Calculated properties

Al replacing Hf in the TiN(001) / a-HfO2 / TiN(001) stack with 5.2 O atoms per nm² in excess, 3.1 Å from the electrode's outer plane at interface 1, in the amorphous HfO2, at a site bonded to 1 N + 7 O, 8.6×10¹³ per cm² / HSE (remark: one site in one model; the defect moves or rebonds away from this site) / defect-induced gain in Bader electrons of the electrode: -0.29 / Q_Bader(Al): 2.59 e
rutile TiO2 with 1 Al for Ti and 1 interstitial H in 16 formula units, lowest arrangement found, stress-free, space group P1, the ideal rutile cell's axes a ≤ b / r²SCAN+rVV10 (remark: this method missed its lab check; the rutile cell can't hold a distortion that may lower it; the cell is polar, so this may be a frozen ferroelectric's response; undoped rutile TiO2 comes out much too soft) / a-axis soft-mode frequency: 142 cm-1 / b-axis soft-mode frequency: 75 cm-1 / soft-mode frequency ω_s in the c direction: 76 cm-1 / Δε_soft/ε_ion along a: 0.15 / relative contribution of the soft mode to the lattice dielectric constant along b: 0.20 / relative contribution of the soft mode to the lattice dielectric constant along c: 0.20
an isolated pair of neutral Ga and Nb atoms, lowest electronic state found, relative to the separate atoms / scalar-relativistic LDA (remark: not checked against measurements) / potential energy of interaction with the atoms 1.3 Å apart: 36.29 eV / potential energy of interaction with the atoms 1.4 Å apart: 23.13 eV / potential energy of interaction with the atoms 1.5 Å apart: 14.44 eV / potential energy of interaction with the atoms 1.6 Å apart: 8.525 eV / potential energy of interaction with the atoms 1.8 Å apart: 2.100 eV / potential energy of interaction with the atoms 2 Å apart: -0.619 eV
wet-chemical oxidation by aqueous HO2⁻ of the Ge-H bond in GeH2(GeH3)-H (cluster model for germanium), oxidation in a single elementary step, 1 molar etchant, 3 more waters included explicitly / ωB97M-V/SMD//B3LYP-D4 (remark: this method missed its lab check; probably too high, as this functional overestimates saddles with a long O-O bond) / Gibbs energy of activation Δ‡G at 25 °C referenced to the separated reactants (Ge–O and H–O bond making, Ge–H and O–O bond breaking): 139.9 kJ/mol
acid dissociation [Hf(OH)4(H2O)2] ⇌ [Hf(OH)5(H2O)]⁻ + H⁺ in water / DLPNO-CCSD(T)/CBS//B3LYP-D4 plus ωB97M-V/SMD solvation with no outer waters and a literature proton hydration energy (remark: the same calculation in ωB97M-V/SMD missed its lab check; the method's mean absolute error on like measurements is 4.4 log units) / pKa value at 25 °C: 10.0
a free-standing (010) film of 10 cation layers cut from β (C2/m) Ga2O3, indexed on a 12.2 × 3.0 × 5.8 Å cell, with 2 × (O replaced by 2 F) on each face per 69 Å² cell / r²SCAN on r²SCAN+rVV10 geometries (remark: not checked against measurements) / E_surf (mean of both faces, relative to the crystal and free HF and H2O at 0 K): 0.6 J m⁻² / energy relative to the bulk β (C2/m) phase and free HF and H2O at 0 K: 138.3 meV per cation / reaction energy relative to the bare film per O replaced by 2 F, consuming HF and releasing H2O (negative if favorable): -1.913 eV / unsigned vacuum potential jump ΔV_vac between opposite faces: 0.51 eV
α-quartz silicon(IV) oxide, Ga interstitial migration, path: the lowest for long-range travel along one line, charge +3 / HSE (remark: a rival form or path lies close; a loosely converged saddle; not checked against measurements) / activation volume for migration (positive when the barrier increases with pressure): -9.1 Å^3 / dE_m/dε for in-plane biaxial strain, (001) plane (ε > 0 in tension): 3 meV/% / lower limit over orientations of the slope of hopping barrier versus tensile strain, uniaxial loading along [100]: -14 meV/% / highest change in migration barrier per unit tensile strain over all orientations, uniaxial stress along [100]: 32 meV/%
gas-phase dissociative electron attachment e⁻ + Si(OH)2(OMe)2 → Si(OH)2(OMe)⁻ + OCH3 / ωB97M-V//ωB97X-D3(BJ) (remark: not checked against measurements) / thermodynamic threshold energy at 0 K: 3.85 eV
a-InGaZnO4 cooled at a rate of 3 × 10¹² K/s, O atom (bonded to 2 In and 1 Ga; 3.39 Å from the defect) at an O vacancy (charge +2; the missing O was bonded to 2 In and 1 Zn; nearest metals In at 2.2 Å, Zn at 2.5 Å, Ga at 2.9 Å, In at 3.4 Å and Zn at 3.5 Å) / LAK on r²SCAN geometries (remark: such values missed their lab check; a learned potential made the glass; the sign means little, as η is near 1) / electric quadrupole coupling constant C_Q of the O-17 nucleus: -3.68 MHz
Si(100)(2×1) with two I atoms per dimer (one on each Si), etch step (*Si)2(*SiI)SiI + I2(g) → (*Si)(*SiI)SiI2 + *SiI (I2 breaking the Si-Si back bond), 1.18 nm² supercell / HSE06-D3(BJ)//r²SCAN+rVV10 with a ωB97M-V cluster correction (remark: r2SCAN+rVV10 missed its lab check on barriers; a higher saddle may lie on the way; a lower path may exist; includes the strain of a crowded layer) / reverse activation energy from an intermediate: 0.72 eV
neutral hydrolysis of the Si–C bond of the SiC or SiCO model cluster Si(OH)3-CH(SiH3)2 in water, alt. to lowest path found, direct mechanism with no adduct intermediate, pure H₂O, 3 additional explicit H₂O / LC-ωPBE-D3(BJ)/SMD//B3LYP-D4 (remark: this method missed its lab check) / Δ‡G at 25 °C (greatest increase from the reactants or any preceding local minimum): 165.1 kJ/mol
CuAu-ordered Ga0.5Al0.5As (#115), interstitial Ru atom, ordered compound, μ_i set to the pure elements / HSE (remark: a lower state may be missing; a hybrid suits this metal reservoir poorly; not checked against measurements) / energy of defect formation with the Fermi level at the gap centre: 2.08 eV / lowest-formation-energy charge state at midgap: 0.00 e / E_f(q = +2, E_F = E_VBM): 0.95 eV / E_f(q = +1, E_F = E_VBM): 1.31 eV / E_f(q = 0, E_F = E_VBM): 2.08 eV
bare W(110), reaction [C4H10O3P]H* + Hf(OtBu)4 → [C4H10O3P]Hf(OtBu)3* + tBuOH (Hf(OtBu)4 = tetrakis(tert-butoxo)hafnium) at a full inhibitor layer of butylphosphonic acid (bound by BuPO3H2 → PC4H10O3* + ½ H2; 5.4 per nm²), 1.48 nm² cell, gas at 10 Pa / transition-state theory on rev-vdW-DF2//r²SCAN+rVV10 (remark: not checked against measurements; a lower path may exist; from a constrained structure, not a true saddle; the final products' energy is unknown; with estimated vibrations) / log₁₀ of the net reaction rate per surface site (s⁻¹) at 150 °C, side reactions ignored: -75.0 / log₁₀ of the net reaction rate per surface site (s⁻¹) at 250 °C, side reactions ignored: -62.1 / log₁₀ of the net reaction rate per surface site (s⁻¹) at 350 °C, side reactions ignored: -53.3
substrate-free alpha-Al2O3 film (R-3c corundum) with (01-12) orientation and 8 layers of cations, orientation given for a 4.8 × 4.8 × 13.0 Å bulk cell, each surface with 1 NH in place of 1 O per 24 Å² / r²SCAN+rVV10 (remark: not checked against measurements) / relative change in interlayer spacing from the bulk value for cation layers 1 and 2 (layer 1 at the surface, mean of the two faces): -9.1 % / relative change in interlayer spacing from the bulk value for cation layers 2 and 3 (layer 1 at the surface, mean of the two faces): 2.5 % / relative change in interlayer spacing from the bulk value for cation layers 3 and 4 (layer 1 at the surface, mean of the two faces): -0.9 % / relative change in interlayer spacing from the bulk value for cation layers 4 and 5 (layer 1 at the surface, mean of the two faces): 0.1 %
carbon (#227), substitutional Au atom / DD-RSH-CAM (remark: spin-orbit coupling matters here, and is left out; less sure for a partly filled d or f shell) / (-/2-) defect level above the top of the valence band: 4.78 eV / (-/2-) defect level below the bottom of the conduction band: 0.78 eV
initially bare NiSi(010), in the setting Pnma, whose b is the shortest axis, after adsorbing 10.6 H per nm², 1.13 nm² cell / r²SCAN+rVV10 (remark: a rebuilt layer, which a real surface needn't reach; the starting surface has a lower form) / mean Bader charge of added H bonded to 1 Si: -0.67 e / d(H-Si), mean for added H bonded to 1 Si: 1.492 angstrom
a free-standing (112) film of 4 cation layers cut from tetragonal (P42/nmc) HfO2, indexed on a 3.6 × 3.6 × 5.2 Å cell, bare / one-shot HSE06 on r²SCAN+rVV10 orbitals and geometries (remark: not checked against measurements; the film left that phase as it relaxed, and what it became depends on the search) / surface excess energy per unit area relative to the parent crystal, averaged over both sides: 1.358 J m⁻² / energy above the bulk monoclinic (P21/c) polymorph: 926.2 meV per cation
amorphous Si3N4 with 4.3 NH2 and 4.3 NH per nm², bis(ethylcyclopentadienyl)ruthenium adsorbed on a full inhibitor layer of butyltrihydroxysilane (bound by Si(nBu)(OH)3 + NH2* → SiC4H11O3* + NH3; 3.4 per nm²), less one molecule per cell,, 1.16 nm² cell / r²SCAN+rVV10 (remark: not checked against measurements; one patch of a glass that a learned potential made; the reference layer relaxed to a lower form; the slab has a lower form) / molecular adsorption energy (negative if bound): -1.25 eV
ferroelectric LiNbO3 (R3c), W on Li's site / DD-RSH-CAM (remark: spin-orbit coupling matters here, and is left out; less sure for a partly filled d or f shell; a charge may not be stable) / (4+/3+) defect level above the top of the valence band: 4.37 eV / (4+/3+) defect level below the bottom of the conduction band: 1.92 eV / (3+/2+) defect level above the top of the valence band: 4.53 eV / (3+/2+) defect level below the bottom of the conduction band: 1.76 eV / (2+/+) defect level above the top of the valence band: 4.89 eV / (2+/+) defect level below the bottom of the conduction band: 1.40 eV
bare GaN(10-10) slab with one In replacing the nearest like top-layer atom that is not bonded to the active site, reaction NH3(g) → NH2* + H* (dissociative adsorption; NH2 goes to the Ga atom and H to the N atom) at two bonded surface atoms (bare Ga and bare N), surface cell area 1.32 nm² / rev-vdW-DF2//r²SCAN+rVV10 (remark: not checked against measurements; the adsorbed state is at another site) / adsorption energy before reaction (negative if bound): -1.53 eV
single Pt atom on free-standing monolayer 1H-MoS2 with a V_MoS3 vacancy complex (one Mo and three neighbouring S, cut from the upper face), at the highest point of the minimum-energy path through the sheet / r²SCAN+rVV10 / height relative to the layer mid-plane (negative below): 1.26 angstrom / electrons lost by Pt according to Bader charge analysis: -0.16 e / site-projected moment of Pt (Hirshfeld scheme): 0.00 μ_B / M_tot: 0 μ_B / nearest-neighbour Pt–S distance: 2.27 angstrom / nearest-neighbour Pt–Mo distance: 2.68 angstrom
Ge(GeH3)3-H + CH3CO3H reaction (Ge–H oxidation in water, Ge cluster model), oxidation in a single elementary step, 1 molar etchant, 3 more waters included explicitly / PBE0-D3(BJ)/SMD//B3LYP-D4 (remark: this method missed its lab check) / G_rel of the reactant complex (RC) at 25 °C, with the infinitely separated reactants set to zero: 18.5 kJ/mol / Gibbs energy of activation Δ‡G at 25 °C referenced to the separated reactants (Ge–O and H–O bond making, Ge–H and O–O bond breaking): 89.2 kJ/mol / relative Gibbs energy of the post-reaction complex (25 °C, separated reactants as zero): -340.1 kJ/mol
baddeleyite (zirconium(IV) oxide), Ge atom occupying a Zr lattice site paired with a F atom occupying an O lattice site, charge +1, on the O site with 3 Zr at 2.05 to 2.16 Å, atom: F with 2 Zr at 2.20 to 2.27 Å, 1 Ge at 2.39 Å and 5 O at 2.60 to 2.80 Å, part of the defect / r²SCAN ΔSCF (remark: such values missed their lab check, which had only other elements) / F 1s core-level shift with respect to F_O in the +1 charge state: -0.91 eV / initial-state contribution to the F 1s core-level shift relative to substitutional F on the O site in charge state +1: -0.70 eV / final-state contribution to the F 1s core-level shift relative to F on the O site in charge state +1: -0.21 eV
amorphous indium gallium zinc oxide with an atomic ratio of In:Ga:Zn = 2:1:2, O atom (bonded to 3 In and 1 Ga; 3.11 Å from the defect) at an O vacancy (charge 0; the missing O was bonded to 1 In, 1 Ga and 2 Zn; nearest metals Zn at 1.6 Å, Ga at 1.8 Å, Zn at 1.8 Å, In at 2.9 Å and Zn at 3.4 Å) / r²SCAN (remark: such values missed their lab check; a learned potential made the glass) / electric quadrupole coupling constant C_Q of the O-17 nucleus: 2.51 MHz / electric field gradient asymmetry parameter: 0.78
sinoite (disilicon dinitride oxide), As atom occupying a N lattice site / r²SCAN with HSE06 band edges (remark: a further charge may be stable) / highest stable charge state: 2 e / q_min (lowest stable charge state): -2 e
dissociation step *CCHCHCHCCCH2CO → *CH2CCCHCHCHC + *CO on the (211) facet of Rh / harmonic transition-state theory on rev-vdW-DF2 (remark: this method missed its lab check on barriers) / log₁₀ of the forward rate constant k_f (s⁻¹) at 200 °C: 10.0 / log₁₀ of the forward rate constant k_f (s⁻¹) at 300 °C: 10.6 / log₁₀ of the forward rate constant k_f (s⁻¹) at 400 °C: 11.0 / log10 of the reverse rate constant in s⁻¹ at 300 °C, per site at unit coverages: 1.5
amorphous In2O3, O atom (neighbours In at 2.07 Å (which has 4 O), In at 2.11 Å (5 O), In at 2.17 Å (6 O); 2.59 Å from the defect) at an O vacancy holding one H (charge +1; as H on metal; the missing O was bonded to 3 In; nearest metals In at 1.9 Å, In at 2.3 Å, In at 2.4 Å, In at 3.4 Å and In at 4.0 Å) / HSE06 ΔSCF on r²SCAN geometries (remark: not checked against measurements; a learned potential made the glass; without the cell's charged background, about 0.2 eV higher per unit of positive charge) / O 1s core-level binding energy shift relative to the O average in the defect-free film: -0.05 eV
Zr on Se's site in free-standing monolayer 1T-ZrSe2 / HSE (remark: the carrier is lower when delocalised; such values missed their lab check) / (-/2-) defect level above the top of the valence band: 1.54 eV / (-/2-) defect level below the bottom of the conduction band: -0.33 eV / Fermi-level position of the -1/-2 charge-state transition, with the vacuum level as zero: -4.64 eV
bond scission of adsorbed CH2CCHC that gives CHCCHC* and H* on cobalt (0001) / RPBE//rev-vdW-DF2 (remark: not checked against measurements) / reaction energy for separately adsorbed reactants and products: -0.32 eV
elemental ruthenium (#194), pair of substitutional aluminum (replacing ruthenium) and interstitial hydrogen atoms, separated by 2.02 Å, 4 host atoms adjacent to both, 5 Ru around H, 96-site supercell / r²SCAN / change in relaxation volume upon pair formation: -0.2 Å^3 / maximum host-atom displacement: 0.05 angstrom / QTAIM atomic charge q(Al): 2.04 e / shortest Al-Ru interatomic distance: 2.61 angstrom / offset Δr(Al) from the lattice site: 0.08 angstrom / QTAIM atomic charge q(H): -0.31 e
4H-SiC (P63mc) at a substitutional Ga doping level of 7.6×10²⁰/cm³ (1.56% of C lattice sites), dopants: neutral and periodic, site: hexagonal, neighbors: 4 Si, lattice: undoped r2SCAN, site symmetry: 3m, SOC: off / r²SCAN (remark: not checked against measurements; another form is close in energy, and other methods may prefer it) / calculated energy gap change due to doping, between the band edges of host character: 0.127 eV
Si46N32C26H28 model of a-SiCN:H at 21 at% H, one CO molecule / PBE0-D3(BJ) on r²SCAN+rVV10 geometries (remark: not checked against measurements; the glass is a bond-switching model; for the intact gas, which may also react with the glass; may be too low, as a cell with no path isn't counted; in some cells the gas reacts beyond the saddle, or counted from a lower form of the glass) / migration barrier from the lowest-energy site to the highest saddle point on the most favorable path through the glass, median across 3 simulation cells: 1.58 eV